Calculated properties

Within r²SCAN+rVV10, As2Te5 (No. 12) is found to have a perceptual lightness L* of 79, a CIELAB a* (+ red, − green) of -1, a yellowness (b*) of -5 and a C* value in CIELAB color space of 5. Hf2Rh2Y (No. 139) was studied in r²SCAN, where its perceptual lightness L* equals 76, its CIELAB a* (+ red, − green) equals 0.00, its yellowness (b*) equals 6 and its C* value in CIELAB color space equals 6. AgIn6Mg5 (No. 71) was studied in r²SCAN, where its perceptual lightness L* equals 93, its CIELAB a* (+ red, − green) equals -2, its yellowness (b*) equals -1 and its C* value in CIELAB color space equals 2. Cu2Ga3Hf (No. 65) was studied in r²SCAN, where its perceptual lightness L* equals 79, its CIELAB a* (+ red, − green) equals -1, its yellowness (b*) equals 2 and its C* value in CIELAB color space equals 2. Within r²SCAN, Ca2Cu2Ag (C2/c) is found to have a perceptual lightness L* of 86, a CIELAB a* (+ red, − green) of -3, a yellowness (b*) of 11 and a C* value in CIELAB color space of 12. Within r²SCAN, SiZnZr2 (No. 11) is found to have a perceptual lightness L* of 72, a CIELAB a* (+ red, − green) of 2, a yellowness (b*) of 1 and a C* value in CIELAB color space of 2. Within r²SCAN, Ge4Ni4Sc2Zr (No. 71) is found to have a perceptual lightness L* of 76, a CIELAB a* (+ red, − green) of -2, a yellowness (b*) of 4 and a C* value in CIELAB color space of 5. Sc5Se4Si (No. 87) was studied in r²SCAN, where its perceptual lightness L* equals 62, its CIELAB a* (+ red, − green) equals -5, its yellowness (b*) equals -1 and its C* value in CIELAB color space equals 5. Within r²SCAN, AuRuTa (No. 107) is found to have a perceptual lightness L* of 81, a CIELAB a* (+ red, − green) of -3, a yellowness (b*) of 0.00 and a C* value in CIELAB color space of 3. Al4Au3PdSr2 (No. 115) was studied in r²SCAN, where its perceptual lightness L* equals 85, its CIELAB a* (+ red, − green) equals -2, its yellowness (b*) equals 2 and its C* value in CIELAB color space equals 3. Bi2PdRh (No. 164) was studied in r²SCAN, where its perceptual lightness L* equals 82, its CIELAB a* (+ red, − green) equals 2, its yellowness (b*) equals 7 and its C* value in CIELAB color space equals 7. Ca8Pd2Sb (C2/m) was studied in r²SCAN, where its perceptual lightness L* equals 74, its CIELAB a* (+ red, − green) equals 7, its yellowness (b*) equals 10 and its C* value in CIELAB color space equals 12. Pr3Pt2 (No. 148) was studied in r²SCAN, where its perceptual lightness L* equals 79, its CIELAB a* (+ red, − green) equals 1, its yellowness (b*) equals 12 and its C* value in CIELAB color space equals 12. Within r²SCAN, Ca2Cu2GaMg3 (No. 8) is found to have a perceptual lightness L* of 86, a CIELAB a* (+ red, − green) of 1, a yellowness (b*) of 3 and a C* value in CIELAB color space of 3. Al12CuSc4 (No. 229) was studied in r²SCAN, where its perceptual lightness L* equals 83, its CIELAB a* (+ red, − green) equals -2, its yellowness (b*) equals 4 and its C* value in CIELAB color space equals 5. Ge3PtSr (No. 107) was studied in r²SCAN, where its perceptual lightness L* equals 75, its CIELAB a* (+ red, − green) equals 4, its yellowness (b*) equals -1 and its C* value in CIELAB color space equals 4. Within r²SCAN, Ho5Si3C (P63/mcm) is found to have a perceptual lightness L* of 73, a CIELAB a* (+ red, − green) of -7, a yellowness (b*) of 2 and a C* value in CIELAB color space of 7. Within r²SCAN, GeNi5Sc6 (No. 71) is found to have a perceptual lightness L* of 66, a CIELAB a* (+ red, − green) of 1, a yellowness (b*) of -7 and a C* value in CIELAB color space of 7. Within r²SCAN, Ag6Al4Sr (No. 187) is found to have a perceptual lightness L* of 85, a CIELAB a* (+ red, − green) of 4, a yellowness (b*) of 2 and a C* value in CIELAB color space of 4. Within r²SCAN, Mg3Al (I4/mmm) is found to have a perceptual lightness L* of 95, a CIELAB a* (+ red, − green) of 0.00, a yellowness (b*) of 0.00 and a C* value in CIELAB color space of 0.00. Within r²SCAN, CaHf2N3 (No. 194) is found to have a perceptual lightness L* of 52, a CIELAB a* (+ red, − green) of 28, a yellowness (b*) of 16 and a C* value in CIELAB color space of 32. ordered AuIn0.5Ga0.5 (No. 11) was studied in r²SCAN, where its perceptual lightness L* equals 92, its CIELAB a* (+ red, − green) equals 0.00, its yellowness (b*) equals 1 and its C* value in CIELAB color space equals 1. Within r²SCAN, Ag2Au9Ca3 (No. 71) is found to have a perceptual lightness L* of 82, a CIELAB a* (+ red, − green) of 2, a yellowness (b*) of 12 and a C* value in CIELAB color space of 12. Within r²SCAN, Ag5FSe2 (No. 8) is found to have a perceptual lightness L* of 64, a CIELAB a* (+ red, − green) of 1, a yellowness (b*) of 3 and a C* value in CIELAB color space of 3.